DFT results

Task: estimate the PBEsol result for the band of the Si-C stretch of CH3 bonded to Si (one mode per cell) at the reacting site after the step SiH3CH3(g) → SiH3* + CH3* (at the two atoms of one dimer (bare Si and bare Ge)) on (2×1) Si(001) with H termination everywhere else (2.4 nm² cell) (remark: the product may have lower forms).
Answer: mean length of the stretching bonds 1.887 Å